Simulation summary

r²SCAN+rVV10 run on W2N (space group P-31m) finished: average volume per atom = 12 A^3/atom
r2SCAN meta-GGA run on NbW5Mo2 (space group P4/mmm) finished: average volume per atom = 16 A^3/atom
r2SCAN meta-GGA run on Al4NbGa3 (space group I4/mmm) finished: average volume per atom = 16 A^3/atom
HSE12 run on Hg2PoTe (space group P4/mmm), [110] axis strained uniaxially by +1% finished: average volume per atom = 29 A^3/atom